* VMoF6 in R-3: HSE net spin moment 0.6 μ_B/atom
* TaVO5 in P4/nmm, neutral V-on-Ta antisite, 28-atom cell: GGA-PBEsol average outward breathing displacement of the defect's nearest neighbours -0.088 Å, max. displacement of host atoms 0.178 Å
* Ag<sub>7</sub>Al in I4/mmm, no. 139: HSE computed band gap 0.0 eV
* ZrTa<sub>2</sub>C<sub>3</sub> in I4/mmm, no. 139, neutral zirconium vacancy (VZr), 30-atom cell, chemical potentials of the pure elements: r²SCAN formation energy 5.9 eV
* MgTiF<sub>6</sub> in Fm-3m, no. 225: HISS computed largest gap near E<sub>F</sub> 7.887 eV, computed occupied-unoccupied gap 7.887 eV
* In5AlP3As3 in P1, N substituting for P (site 3 of 3), 1 in 6: HSE computed largest gap near E<sub>F</sub> 0.487 eV, computed occupied-unoccupied gap 0.487 eV
* Co2PdNi4 in R3m: GGA-PBEsol density of states N(E) averaged over approximately E<sub>F</sub> ± 0.2 eV 1.247 states/eV per atom, spin polarisation of the electronic states near the Fermi level -71.97 %, largest local magnetic moment (spin contribution) 1.750 Bohr magnetons
* Ba<sub>2</sub>SrSn<sub>2</sub>Sb<sub>4</sub> in C2/m, no. 12, germanium substitutional on antimony (GeSb) (7-fold site), 1-in-16 replacement: GGA-PBEsol energy of substitution 0.2 eV
* AgCu<sub>4</sub> in P4/nmm, no. 129, (110) face, 7.6 Å thick layer: r²SCAN (remark: doubtful: this method may have relaxed the cell to another structure than the given one) density of states N(E) averaged over approximately E<sub>F</sub> ± 0.2 eV 0.245 states/eV per atom
* Au<sub>2</sub>AgZn in R-3m, no. 166, (11-20) face, 7.2 Å thick layer: SevenNet-l3i5 (machine-learned potential) surface energy σ 0.8 J/m^2
* TiCo<sub>2</sub>Al<sub>2</sub> in I4/mmm, no. 139, tin substitutional on aluminum (SnAl), 1-in-10 replacement: r²SCAN (remark: doubtful: it includes the strain energy of another functional's geometry) energy of substitution 0.9 eV
* KHfO<sub>3</sub> in C2/m, no. 12: HSE computed band gap 5.5 eV